Crystal & Functional & Remark & Result & experiment \\
\hline
zinc tin arsenide (101) deposited on cadmium germanium arsenide (101), lattice match 2 & r2SCAN+rVV10 & not checked against measurements & valence offset (film less substrate) 0.05 eV; conduction offset (film less substrate) 0.21 eV & - \\
CaGeN2(110) covered by scandium monosulfide (100) & r2SCAN+rVV10 & - & shortest distance across 2.02 Å; interface dipole 0.45 eV & - \\
interface between scandium diboride and F-terminated diamond(110) & DFT (r2SCAN) & - & interface energy -4.10 J/m² & - \\
cesium azide (112) deposited on lead tetrafluoride (001) & r2SCAN+rVV10 with HSE06 band edges & - & valence offset (film less substrate) 3.21 eV; conduction offset (film less substrate) 4.86 eV & - \\
interface between diplatinum silicide and H-terminated diamond(111) & r2SCAN with HSE06 band edges & this method failed its lab check & electron barrier 4.73 eV; hole barrier 0.56 eV & - \\
interface between trinickel silicide and 6H-SiC(0001) & DFT (r2SCAN) & - & interface energy 1.58 J/m² & - \\
platinum silicide (100)/terbium arsenate (100) interface & r2SCAN+rVV10 with HSE06 band edges & this method failed a lab check: a barrier's change between two metals on one substrate; 4f levels left out & electron barrier 1.43 eV; hole barrier 4.57 eV & - \\
interface of In0.5625Al0.4375As0.0625P0.9375 with Ga0.25In0.75P (substrate: GaAs(001)) & HSE06+SOC & - & electron barrier from the first layer into the second -0.315 eV; hole barrier from the first layer into the second -0.256 eV; calculated first layer's gap 2.186 eV; calculated second layer's gap 1.615 eV & - \\
interface of GaAs0.25P0.5Sb0.25 with In0.5Al0.3125Ga0.1875P (substrate: GaAs(001)) & HSE06+SOC & - & electron barrier from the first layer into the second -0.068 eV; hole barrier from the first layer into the second 0.763 eV; calculated first layer's gap 1.504 eV; calculated second layer's gap 2.198 eV & - \\
β-In0.25Ga1.75O3/β-Al0.75In0.25GaO3 on β-Al0.75In0.25GaO3(010) & a dielectric-dependent hybrid+SOC & - & electron barrier from the first layer into the second 0.737 eV; calculated first layer's gap 4.841 eV; calculated second layer's gap 5.548 eV & - \\
iron(110)/corundum-structured alumina(01−12) interface & r2SCAN+rVV10 & this method failed a lab check: a work of adhesion's change between two substrates & work of separation 1.65 J/m²; work of adhesion (at most twice the metal's surface energy) 1.65 J/m²; contact angle 115 degrees & Fe on Al2O3: work of adhesion 0.8 J/m² (solid metal) \\
Pca21 HfO2(100) on Cmc21 Si2N2O(110) & r2SCAN+rVV10 with HSE06 band edges & - & valence offset (film less substrate) -1.52 eV; conduction offset (film less substrate) -2.13 eV & - \\
potassium iodide (100) covered by Zr2Se(110) & r2SCAN+rVV10 & this method failed a lab check: work of separation & work of separation 0.52 J/m² & - \\
iridium(001)/nickel disilicide (110) interface & r2SCAN+rVV10 & - & spacing 1.93 Å & - \\
interface between Ta2Co and β-Ga2O3(010) & r2SCAN with HSE06 band edges & this method failed its lab check & electron barrier -0.05 eV; hole barrier 4.24 eV & - \\
largely disordered LaRu in contact with alumina, with 4.5 interfacial O atoms per nm² & r2SCAN with HSE06 band edges & a learned potential made the glass; doubtful & hole barrier 5.103 eV & - \\
CuAu(101)/Mg-terminated potassium magnesium fluoride (001) interface & r2SCAN+rVV10 & this method failed a lab check: a work of adhesion's change between two substrates & work of separation 0.52 J/m²; work of adhesion (at most twice the metal's surface energy) 0.52 J/m²; contact angle 129 degrees & - \\
Lu3Si5 on InAs(110) & DFT (r2SCAN) & - & interface energy -0.22 J/m² & - \\
interface between nickel disilicide and Cd2SeTe(110) & r2SCAN with HSE06 band edges & this method failed a lab check: a barrier's change between two contacts on one III–V crystal; this method failed a lab check: a barrier's change between two nitrides or other such compounds on Si or Ge & electron barrier 0.10 eV; hole barrier 1.00 eV & - \\
R-3c Al2O3(01-12) on Pnma NiSi(001) & r2SCAN+rVV10 & this method missed its lab check & static permittivity of the film's bulk crystal along the normal 9.78; electronic permittivity of the film's bulk crystal along the normal 3.11 & - \\
C2/m Nb2Se(100) on F-43m CuI(110) & r2SCAN+rVV10 with HSE06 band edges & this method failed a lab check: a barrier's change between two metals on one substrate & electron barrier 1.78 eV; hole barrier 0.78 eV & - \\
lanthanum bromide (10-10) deposited on Cs2HgO2(101) & r2SCAN+rVV10 with HSE06 band edges & - & valence offset (film less substrate) -0.88 eV; conduction offset (film less substrate) 0.12 eV & - \\
SiTiO4/gallium nitride insulator-semiconductor interface & r2SCAN with hybrid band edges & a learned potential made the glass & hole barrier 1.849 eV & - \\
GST124(0001) covered by RbSmO2(0001) & r2SCAN+rVV10 & - & work of separation 0.29 J/m²; shortest distance across 3.72 Å; interface dipole -2.38 eV & - \\